Simulation summary

Ge4NH4Br, freestanding sheet
functional: DFT-PBEsol
remark: doubtful
electron affinity (EA): 3.30 eV

H4MgCdO4, sheet
functional: DFT (LDA)
electron affinity (EA): 1.85 eV

SnSSe, sheet, +2.25% uniaxial strain in its plane, at right angles to a shortest lattice vector, other dimensions held
functional: MS2
electron affinity (EA): 5.33 eV

PbSb2Te4, freestanding sheet
functional: DFT-PBEsol
electron affinity (EA): 4.36 eV